Computed values

Formula & System & Method & Remark & Nuclear quadrupole interaction constant C_Q(¹¹⁵In) [MHz] \\
\hline
amorphous InGaZnO$_4$ quenched at 270 K/ps & In atom (bonded to 5 O; 3.45 Å from the defect) at interstitial H (charge -1; as H on metal; nearest metals Zn at 1.6 Å, Ga at 2.4 Å, Ga at 2.6 Å, Zn at 3.3 Å and Zn at 3.4 Å) & LAK on r2SCAN geometries & such values missed their lab check, which had only other elements; a learned potential made the glass; usually not the lowest form at this charge; includes a lasting rearrangement of the glass & 334 \\